compound	space group	case	theory	remark	result	expt.
orthorhombic RbKSbF5	Cmcm, orthorhombic	-	HSE06, on the structure from HSEsol	-	electronic permittivity in HSE06 2.23	-
orthorhombic CuZn2InS4	Pmn21, orthorhombic	-	r2SCAN	without LO-TO splitting	highest zone-center phonon 340 cm⁻¹	-
calcite-type gallium orthoborate	R-3c, rhombohedral	-	harmonic phonons in HSE06 (as a correction to r²SCAN's)	-	mean phonon frequency by HSE06 565 cm⁻¹; zero-point energy by HSE06 105.1 meV per atom; lowest phonon among the waves that double the cell (negative if imaginary) by HSE06 143 cm⁻¹; top of the phonon spectrum by HSE06 1439 cm⁻¹; root-mean-square displacement of O along one axis at 0 K by HSE06 0.0497 Å; mean force constant of O by HSE06 373 N/m	-
orthorhombic neodymium dioxymonocarbonate (Nd2O2(CO3))	Cmcm, orthorhombic	-	HSE06	-	density 5.82 g/cm³; energy above competing phases -37 meV/atom	Nd2O2(CO3) (P63/mmc): density 5890 kg/m³
rhombohedral In3Se4	R-3m, rhombohedral	-	r²SCAN+rVV10, from the Fermi surface	-	mean plasma frequency 3.38 eV	-
orthorhombic LiVSiO4	Pnma, orthorhombic	temperature: 300	Boltzmann equation in r²SCAN+U	without scattering by spins	mean lattice thermal conductivity at 300 K by the Boltzmann equation in r2SCAN+U 7.38 W/(m K); lattice thermal conductivity in its worst direction at 300 K by the Boltzmann equation in r2SCAN+U 5.51 W/(m K); ratio of the best direction's lattice thermal conductivity to the worst's at 300 K by the Boltzmann equation in r2SCAN+U 1.53	-
monoclinic nickel(II) pyrovanadate (Ni2V2O7)	P21/c, monoclinic	-	r²SCAN+U	-	density 4.40 g/cm³; energy above competing phases -5 meV/atom	-
orthorhombic Li2NiMn(PO4)2	Pmc21, orthorhombic	-	r²SCAN+U	-	volume 10.3 Å³ per atom	-
Sc4GeTe3	Cmmm	gap: HSE06	r²SCAN+rVV10, with independent particles	-	thickness for an optical density of 3 at 193 nm 62 nm; film's refractive index n at 193 nm 1.89; film's extinction coefficient k at 193 nm 1.70	-
orthorhombic CuAlSnS4	Imma, orthorhombic	-	strained cells' levels (r²SCAN, without spin-orbit coupling)	-	holes' deformation potential 0.9 eV	-
monoclinic hafnium tungstate (HfW2O8)	C2/m, monoclinic	-	r²SCAN+rVV10	-	magnetic moment 0.00 μB per atom	-
tetragonal Mg2ZrSn	P4/mmm, tetragonal	-	r²SCAN+rVV10	-	shear modulus 54 GPa; Young's modulus 131 GPa	-
tetragonal BaCuTeF	P4/nmm, tetragonal	NSP calculation	HSE06	-	volume 23.3 Å³ per atom	-
orthorhombic Ba2AuCd5	Cmcm, orthorhombic	-	r2SCAN	-	magnetic moment 0.00 μB per atom	-
CaGd4O7	P-1	-	r2SCAN	the magnetic order is undecided	largest atomic moment 6.86 μB; magnetisation 0.23 T; lead of parallel spins over the best other order -4 meV per magnetic atom	-
Cu2MgSiSe3S	Cm	-	HSE06	-	computed band gap 2.22 eV	-
monoclinic Ca2GeSiN4	Pc, monoclinic	-	Boltzmann equation in r²SCAN	-	share of the lattice thermal conductivity that is tunnelling between modes in r2SCAN at 300 K 2.17 %; ratio of the best direction's lattice thermal conductivity to the worst's at 300 K by the Boltzmann equation in r2SCAN 1.57; lattice thermal conductivity in its worst direction at 300 K by the Boltzmann equation in r2SCAN 10.55 W/(m K); mean width of the phonons, as a share of their frequency, in r2SCAN at 300 K 1.1 %; mean lattice thermal conductivity at 300 K by the Boltzmann equation in r2SCAN 13.10 W/(m K)	-
Y8CN3	R-3m	-	r²SCAN, from the optical spectrum	-	plasma energy of the free electrons 3.22 eV	-
rhombohedral ordered Mg0.75Hg0.25Te	R3m, rhombohedral	-	r²SCAN+rVV10	-	magnetic moment 0.00 μB per atom	-
Lu4Zr3O12	P-1	-	r2SCAN	-	volume 12.8 Å³ per atom	-
rhombohedral Bi6SnO12 (0001)	R-3, rhombohedral	-	r2SCAN	-	work function 5.72 eV	-
ScZrAs2	R-3m	-	r2SCAN	-	bulk modulus 108 GPa	-
LiPF6·3H2O	P63mc	-	r²SCAN+rVV10	-	bulk modulus 24 GPa	-
rhombohedral Na4Cu3FeO8	R-3m, rhombohedral	-	HSE06, on the structure from r²SCAN+U, of the electrons alone, at long wavelengths	-	refractive index 2.550; birefringence 0.965	-
ScZr2N3	Immm	-	r2SCAN	-	bulk modulus 248 GPa	-
rhombohedral Ag2InGaO4	R-3m, rhombohedral	wavelength: 355, thickness: 2000, diameter: 80, bias: 5, gap: HSE06, bands: semilocal	HSE06, with r²SCAN's spin-orbit correction	-	computed band gap in the photodiode 1.71 eV	-
hexagonal LuHgIn (11-21)	P-62m, hexagonal	-	r2SCAN	-	surface energy 0.84 J/m²	-
monoclinic AgPtO2	P2/m, monoclinic	-	r2SCAN	-	lattice thermal conductivity along a at 300 K by the Boltzmann equation in r2SCAN 3.57 W/(m K); lattice thermal conductivity along b at 300 K by the Boltzmann equation in r2SCAN 18.54 W/(m K); lattice thermal conductivity along c at 300 K by the Boltzmann equation in r2SCAN 6.79 W/(m K); free path beyond which half of the heat is carried at 300 K by the Boltzmann equation in r2SCAN 18.5 nm; mean lattice thermal conductivity with one isotope of each element at 300 K by the Boltzmann equation in r2SCAN 9.53 W/(m K); share of the heat-carrying phonons' scattering that is by four-phonon collisions at 300 K by the Boltzmann equation in r2SCAN 20.9 %	-
rhombohedral ordered CaSe0.75S0.25	R3m, rhombohedral	-	DD-r²SCANH with spin-orbit coupling	-	excess of the least direct gap over the band gap by DD-r2SCANH 0.00 eV	-
orthorhombic LiCaAs	Pnma, orthorhombic	-	HSE06	-	lattice thermal conductivity along a at 300 K by the Boltzmann equation in HSE06 5.70 W/(m K); lattice thermal conductivity along b at 300 K by the Boltzmann equation in HSE06 6.24 W/(m K); lattice thermal conductivity along c at 300 K by the Boltzmann equation in HSE06 4.05 W/(m K); free path beyond which half of the heat is carried at 300 K by the Boltzmann equation in HSE06 23.6 nm; mean lattice thermal conductivity with one isotope of each element at 300 K by the Boltzmann equation in HSE06 5.39 W/(m K); share of the heat-carrying phonons' scattering that is by four-phonon collisions at 300 K by the Boltzmann equation in HSE06 10.0 %	-
Bi2Si2O7	C2/m	-	HSE06	-	formation energy -2.10 eV per atom	-
monoclinic Li4Ti5O12	C2/c, monoclinic	-	r²SCAN+U	-	formation energy -3.05 eV per atom	-